Calculated properties

With optB88-vdW, we obtain for TiNb₂Ru₃ (P4/mmm, #123) an electronic density of states near the Fermi level (within about 0.4 eV) of 0.959 states/eV per atom.
Calculations on LiPtPd₂ (Cmmm, #65) with PBEsol yield an electronic density of states near the Fermi level (within about 0.4 eV) of 0.735 states/eV per atom, a GH of 65.41 GPa, a Hill Young's modulus EH of 173.5 GPa, a Poisson's ratio (Hill) of 0.327, a polycrystalline longitudinal sound velocity of 4.528 km/s and a transverse sound velocity vt of the polycrystalline aggregate of 2.298 km/s.
Calculations on neutral Si on the Sn site (site 2 of 2) in SnSi₅ (P3m1, #156) (calculated in a cell of 36 atoms) with r2SCAN yield an electronic density of states near the Fermi level (within about 0.4 eV) of 0.070 states/eV per atom.
With r2SCAN+rVV10, we obtain for a neutral Rh-on-Hf antisite in HfRh2Co (P4/mmm) (32-atom cell) an electronic density of states near the Fermi level (within about 0.4 eV) of 0.656 states/eV per atom, an electron spin polarization in an energy window around EF of -34.59 %, a net μ_spin per cell of 21.84 Bohr magnetons and a maximum site-projected spin moment of 2.158 Bohr magnetons.
With HSE06, we obtain for Ag incorporated on the Sb sublattice (site 3 of 3) in hexagonal Sb₂Te (Ag doping level: 4.17%) an electronic density of states near the Fermi level (within about 0.4 eV) of 0.219 states/eV per atom.
Calculations on Ba₃EuTi₄O₁₀ (I4/mmm, #139) with r2SCAN yield an electronic density of states near the Fermi level (within about 0.4 eV) of 0.466 states/eV per atom, an electron spin polarization in an energy window around EF of 45.94 %, a maximum site-projected spin moment of 6.795 Bohr magnetons and an excess enthalpy over a mechanical mixture of P4/mmm Ba₂Ti₂O₅ and P4/mmm Eu₂Ti₂O₅ of 16.34 meV/atom.
Calculations on Ga incorporated on the Zn sublattice in ZnAl₃ (C2/m, #12) (1 out of 9) with PBEsol yield an electronic density of states near the Fermi level (within about 0.4 eV) of 0.374 states/eV per atom.
With OFR2, we obtain for Se incorporated on the S sublattice in Sc₄S (R3̄m, #166) (1 out of 7) an electronic density of states near the Fermi level (within about 0.4 eV) of 1.334 states/eV per atom.
Calculations on Pb incorporated on the Ta sublattice in Ta₂WMo₂Si₃ (C2/c, #15) (1 out of 8) with PBEsol (remark: doubtful: the cell isn't fully relaxed) yield an electronic density of states near the Fermi level (within about 0.4 eV) of 0.545 states/eV per atom.
With r2SCAN, we obtain for Nb₁₀MoWSn₄ (I4̄2m, #121) an electronic density of states near the Fermi level (within about 0.4 eV) of 0.932 states/eV per atom and an excess enthalpy over a mechanical mixture of P4̄m2 Nb₅MoSn₂ and P4̄m2 Nb₅WSn₂ of -0.158 meV/atom.
With PBEsol, we obtain for neutral Al on the Nb site in TiNbCo₅Al (Pmm2, #25) (calculated in a cell of 32 atoms) an electronic density of states near the Fermi level (within about 0.4 eV) of 0.948 states/eV per atom, an electron spin polarization in an energy window around EF of -15.37 %, a net μ_spin per cell of 2.856 Bohr magnetons and a maximum site-projected spin moment of 0.488 Bohr magnetons.
With PBEsol, we obtain for neutral Al on the Pd site in Ti₂Pd₂Au₂InAl (P4̄m2, #115) (calculated in a cell of 32 atoms) an electronic density of states near the Fermi level (within about 0.4 eV) of 0.594 states/eV per atom.
Calculations on a neutral Te monovacancy (site 1 of 5) in La₄BiTe₇ (P4̄m2, #115) (calculated in a cell of 24 atoms) with PBEsol yield an electronic density of states near the Fermi level (within about 0.4 eV) of 0.307 states/eV per atom.
With vdW-DF-C09, we obtain for Ta₂Co₃Ru (R3̄m, #166) an electronic density of states near the Fermi level (within about 0.4 eV) of 1.389 states/eV per atom and a maximum site-projected spin moment of 0.007 Bohr magnetons.
Calculations on NbCo (P6₃/mmc, #194) with PBEsol yield an electronic density of states near the Fermi level (within about 0.4 eV) of 1.196 states/eV per atom.
Calculations on W₄NbMoGe₄Si₈ (Amm2, #38) with LDA yield an electronic density of states near the Fermi level (within about 0.4 eV) of 0.244 states/eV per atom.
With r2SCAN, we obtain for Ni incorporated on the Pd sublattice (site 1 of 2) in Hf₅Pd₃ (P4/mmm, #123) (1 out of 12) an electronic density of states near the Fermi level (within about 0.4 eV) of 0.741 states/eV per atom.
With PBEsol, we obtain for Sr₃PdP₄ (Immm, #71) an electronic density of states near the Fermi level (within about 0.4 eV) of 0.300 states/eV per atom.
Calculations on C substituting for B in LaCoBN (P4/nmm) (1 in 8) with r2SCAN+SOC yield an electronic density of states near the Fermi level (within about 0.4 eV) of 0.194 states/eV per atom.
Calculations on Co₂Os₂Ga (Cm, #8) with LDA yield an electronic density of states near the Fermi level (within about 0.4 eV) of 1.105 states/eV per atom.
Calculations on In incorporated on the Si sublattice in Ta₂Si (I4/mcm, #140) (In doping level: 12.5%) with PBEsol yield an electronic density of states near the Fermi level (within about 0.4 eV) of 0.603 states/eV per atom.
Calculations on a neutral Pd monovacancy (next to 4 Se and 2 Sn) in Pd₂SnSe₃ (P3̄, #147) (calculated in a cell of 36 atoms) with LDA yield an electronic density of states near the Fermi level (within about 0.4 eV) of 0.432 states/eV per atom.
With r2SCAN, we obtain for Nb incorporated on the Mo sublattice in WMo₂Cr (P4/mmm, #123) (1 out of 16) an electronic density of states near the Fermi level (within about 0.4 eV) of 0.587 states/eV per atom.
Calculations on Ru₂Co₃Ni₂ (Cm, #8) with HSE06 yield an electronic density of states near the Fermi level (within about 0.4 eV) of 0.400 states/eV per atom, an electron spin polarization in an energy window around EF of -27.28 % and a maximum site-projected spin moment of 2.268 Bohr magnetons.
Calculations on S incorporated on the P sublattice (next to 4 Nb, 4 P and 1 Ta) in TaNbSi₂P₂ (P4mm, #99) (1 out of 16) with r2SCAN yield an electronic density of states near the Fermi level (within about 0.4 eV) of 0.223 states/eV per atom.
With r2SCAN, we obtain for a neutral native Pt interstitial in La₂VPt₃Si₄ (P4̄m2, #115) (calculated in a cell of 30 atoms) (remark: doubtful) an electronic density of states near the Fermi level (within about 0.4 eV) of 0.438 states/eV per atom, an electron spin polarization in an energy window around EF of 3.19 %, a net μ_spin per cell of 2.26 Bohr magnetons and a maximum site-projected spin moment of 1.928 Bohr magnetons.
With r2SCAN, we obtain for a neutral Pt monovacancy (site 1 of 4) in Pt₂Cu (P3m1, #156) (calculated in a cell of 36 atoms) an electronic density of states near the Fermi level (within about 0.4 eV) of 0.784 states/eV per atom.
With r2SCAN, we obtain for NiAgCu2 (P4/mmm) an electronic density of states near the Fermi level (within about 0.4 eV) of 0.663 states/eV per atom.
Calculations on a neutral Co vacancy (site 3 of 5) in LaHfCo10 (Pmmm) (24-atom cell) with SOGGA yield an electronic density of states near the Fermi level (within about 0.4 eV) of 1.347 states/eV per atom, an electron spin polarization in an energy window around EF of -64.84 %, a net μ_spin per cell of 25.09 Bohr magnetons and a maximum site-projected spin moment of 1.538 Bohr magnetons.
With r2SCAN, we obtain for Y2VRh3 (R-3m) an electronic density of states near the Fermi level (within about 0.4 eV) of 0.573 states/eV per atom.
When Fe (Im-3m) is measured, the ordered moment is 2.18 μB (for Fe, net of 3d and 4s parts, neutron diffraction). Calculations on bcc Fe (Im-3m) with AM05 yield an electronic density of states near the Fermi level (within about 0.4 eV) of 0.949 states/eV per atom, an electron spin polarization in an energy window around EF of 35.06 % and a maximum site-projected spin moment of 2.106 Bohr magnetons.
Calculations on YSc3Pt4Ag4 (Cm) with HSE12+SOC yield an electronic density of states near the Fermi level (within about 0.4 eV) of 0.372 states/eV per atom.